crystal  symmetry  case  functional  remark  result
homogeneous gas reaction NbI₅ + CH₃ → NbI₄ + CH₃I (abstraction route)  -  -  transition-state theory with Eckart tunneling on ωB97M-V//ωB97X-D3(BJ)  not checked against measurements; overstated, as the saddle lies below the reactants  base-10 logarithm of the limiting high-pressure rate constant k∞ in cm³ molecule⁻¹ s⁻¹ at 100 °C -12.2; base-10 logarithm of the limiting high-pressure rate constant k∞ in cm³ molecule⁻¹ s⁻¹ at 200 °C -12.1; base-10 logarithm of the limiting high-pressure rate constant k∞ in cm³ molecule⁻¹ s⁻¹ at 300 °C -12.1; base-10 logarithm of the limiting high-pressure rate constant k∞ in cm³ molecule⁻¹ s⁻¹ at 400 °C -12.0
reaction Zn(C2H5)* + H* → Zn* + C2H6* on Ru(0001) precovered with 11.8 O per nm²  -  1.02 nm² cell  r²SCAN+rVV10//rev-vdW-DF2  the same calculation in rev-vdW-DF2 missed its lab check on clean surfaces' barriers; the barrier may be too low, as DFT didn't follow the whole path; DFT didn't follow the whole path  transition-state energy relative to the separately adsorbed reactants 1.45 eV; reverse reaction barrier with respect to separately adsorbed products 1.05 eV
SiH₃Cl* dissociation to SiH₂Cl* + H* on Si-terminated RhSi(011), a MnP-type structure indexed with b < a < c  -  -  RPBE//rev-vdW-DF2  -  ETS − EIS, with the adsorbed reactant as initial state 0.17 eV; TS energy vs. gas-phase reactant 0.25 eV
(2×2) phase of fcc-site O on Ir(111) at 1/4 ML coverage  -  N atom (in C6H19N3Si; bonded to 2 C and Si, and to Ir of the surface) of reacted SiH(NMe2)3 (rearranged), coverage 0.98 per nm²  RPBE ΔSCF on r²SCAN+rVV10 geometries  not checked against measurements; other products may be lower  shift in nitrogen 1s binding energy from that of nitrogen bonded to 2 C and Si in tris(dimethylamino)silane vapour, on adding the work function of the surface without the adsorbate 1.16 eV
gas-phase reaction ReCl2 → ReCl + Cl  -  -  a collision-limit estimate on CCSD(T)//PBE0-D3(BJ)  not checked against measurements; a ground state's spin is unsure  common logarithm of an upper bound on the high-pressure-limit rate constant in s⁻¹ at 200 °C -32.9; common logarithm of an upper bound on the high-pressure-limit rate constant in s⁻¹ at 300 °C -24.3; common logarithm of an upper bound on the high-pressure-limit rate constant in s⁻¹ at 400 °C -18.2
interstitially incorporated H₂ molecule in amorphous InGaZnO₄ prepared by melt quenching at 270 K/ps  -  mean over sites beside voids  HISS + transition-state theory with r²SCAN prefactors  a learned potential made the glass; not checked against measurements  log10 k, k in s⁻¹, for the lowest-barrier conversion H₂ → one H on metal + one hydroxyl, charge state 0, 100 °C 4.8; log10 k, k in s⁻¹, for the lowest-barrier conversion H₂ → one H on metal + one hydroxyl, charge state 0, 250 °C 6.8; log10 k, k in s⁻¹, for the lowest-barrier conversion H₂ → one H on metal + one hydroxyl, charge state 0, 400 °C 7.9
clean Cu₂O(111) surface  -  ordered monolayer of the phosphonic acid C11H25O4P (R-PO(OH)2 → RPO3H* + H*, R = 11-hydroxyundecyl, H* on a surface anion), 4.84 molecules per nm², 3 per cell  rev-vdW-DF2  this kind of calculation missed its lab check; a non-stoichiometric surface may be more stable; not every molecule is bonded to the surface; protons moved, so the layer isn't quite the equation's product; includes a rearrangement of the surface  monolayer thickness (top atom of the uncoated surface to top atom of the molecules, excluding H) 16.2 Å
monoclinic hafnium oxide  -  C_{O}, on the O site with 3 Hf neighbours at a mean 2.08 Å, net spin 1 μB at charge +5 and 0 μB at charge +4  DD-r²SCAN  it has rearranged away from the named sites; one charge is never the lowest (negative U); such values missed their lab check  vertical PL energy, conduction band electron captured by the defect at q = +5 1.62 eV
alpha-tin monoxide  -  Pd_{Sn}, in the growth that favours it most, with chemical potentials relative to the elements of -1.1 eV for Pd and 0 eV for Sn  r²SCAN+rVV10 with HSE06 band edges  an unsure finite-size correction; not checked against measurements  energy of formation for net charge -2 with the electron chemical potential at the VBM 3.62 eV; energy of formation for net charge -3 with the electron chemical potential at the VBM 4.82 eV
the gas-phase dissociation TaO2H → Ta(O)H + O  -  -  ωB97M-V//ωB97X-D3(BJ)  not checked against measurements; a ground state's spin is unsure  bond dissociation energy at 0 K 7.15 eV
MgO  Fm-3m  S on O's site, net spin 0 μB at charge +4 and 1 μB at charge +3  r²SCAN  one charge is never the lowest (negative U); the spin is unsure; an unsure charge correction; one charge would lose its carrier to a band; such energies were too low in their lab check  vertical PL energy, conduction band electron captured by the defect at q = +4 2.45 eV; vertical photoionization energy for hole emission from charge state +4 3.24 eV
amorphous In-Ga-Zn-O (In:Ga:Zn = 2:1:2)  -  O atom (bonded to 1 In, 1 Ga and 2 Zn; to 1 Ga and 2 Zn without the defect; 2.80 Å from the defect) at interstitial H (charge -1; as a hydroxyl; nearest metals Zn at 2.4 Å, In at 2.5 Å, Zn at 2.7 Å, Zn at 2.7 Å and In at 2.9 Å)  HSE06 on r²SCAN geometries  such values missed their lab check; a learned potential made the glass; metals trap two of the electrons, and in HSE06 such forms are almost never as stable as charge +1; includes a lasting rearrangement of the glass; the sign means little, as η is near 1  C_Q (e²qQ/h) of ¹⁷O -2.94 MHz